Simulation summary

When CsInZrF$_6$ (C2, no. 5) is calculated with PBEsol (remark: without LO-TO splitting), the highest zone-center phonon frequency is 554 cm⁻¹.
When BaLaTe$_2$ (R$\bar{3}$m, no. 166) ((0001) biaxial strain, ε = -1%) is calculated with PBEsol (remark: without LO-TO splitting), the highest zone-center phonon frequency is 144 cm⁻¹.
We ran r2SCAN+D3(BJ) on InBr$_2$ (C2/m, no. 12) (remark: without LO-TO splitting) and found that its highest zone-center phonon frequency is 245 cm⁻¹.
When TiNi$_2$Al (P6$_3$/mmc, no. 194) is calculated with PBEsol (remark: without LO-TO splitting), the highest zone-center phonon frequency is 391 cm⁻¹.